Task: estimate the r2SCAN meta-GGA result for orthorhombic MnPBr (space group Pca21) (ferromagnetic).
Answer: net moment 1.02 μB per atom

Q: What does optB88-vdW give for KNbCl6 (space group F-43m)?
A: The elastic Debye temperature is 171.5 K.

Q: What does GGA-PBEsol give for rhombohedral CsCdAs3O6 (space group R3)?
A: The energy of formation is -1.25 eV per atom.

Task: estimate the r²SCAN0 result for an ultrathin sheet of manganese dibromide (+1% equibiaxial in-plane strain).
Answer: largest spin moment on one atom 4.624 μB

Q: What does PET-OMat-S (machine-learned potential) give for orthorhombic MgNiF4 (space group Cmmm)?
A: The shear modulus (Hill average) is 41.11 GPa, the Young's modulus (Hill average) is 108.4 GPa, the Poisson's ratio (Hill average) is 0.318, the longitudinal speed of sound in a polycrystal is 6.333 km/s, the transverse speed of sound in a polycrystal is 3.269 km/s and the elastic Debye temperature is 483.6 K.

Task: estimate the SevenNet-0 (machine-learned potential) result for monoclinic Ga6P3AsSb2 (space group Pm).
Answer: elastic Debye temperature 249.6 K

Task: estimate the GGA-PBEsol result for hexagonal LiMgSn (space group P63/mmc).
Answer: computed band gap 0.00 eV

Task: estimate the GGA-PBE result for gamma′-NbCo3 (-3% (001) biaxial strain) (remark: without LO-TO splitting).
Answer: top optical phonon 279 cm⁻¹

Task: estimate the GGA-PBE result for monoclinic Mg2Sn2SiO8 (space group C2/m).
Answer: mean distance from the Si site to its 6 nearest neighbours 1.886 Å

Q: What does PBE+rVV10L give for Mo4GaSe8 (space group F-43m) (+1% biaxial strain in the (111) plane) (remark: doubtful: the cells may differ in a second way, such as a distortion that only some of them made, so their differences needn't come from the stated change)?
A: The net moment is 0.08 μB per atom.

Q: What does PBEsol+D3(BJ)-ATM give for tetragonal zirconium orthogermanate (space group I-4m2) (+1.5% (110) biaxial strain)?
A: The energy relative to the unstrained cell is 3.775 meV/atom and the mean in-plane stress, positive in tension is 3.262 GPa.

Task: estimate the GGA-PBE result for tetragonal La2RuVO6 (space group P4/mmm).
Answer: net moment 0.10 μB per atom

Task: estimate the SevenNet-l3i5 (machine-learned potential) result for fcc cobalt metal.
Answer: longitudinal speed of sound in a polycrystal 4.530 km/s, transverse speed of sound in a polycrystal 2.654 km/s and elastic Debye temperature 394.7 K
Measurements on it find a Debye temperature of 410 K (cubic). Measurements on Co (P63/mmc) find a longitudinal speed of sound of 5.73 km/s (298 K) and a transverse speed of sound of 3000 m/s, or 3 km/s.

Q: What does HSE06@PBE give for monoclinic Ga3AlP4 (space group Cm)?
A: The computed smallest direct gap is 2.252 eV.

Q: What does GGA-PBE give for trigonal MoNiP2 (space group P-3m1) (+1.6% (0001) biaxial strain)?
A: The computed band gap is 0.00 eV.

Task: estimate the vdW-DF-cx result for trigonal WMoS2Se2 (space group P3m1) (remark: doubtful: it includes the strain energy of another functional's geometry).
Answer: energy of formation -0.83 eV per atom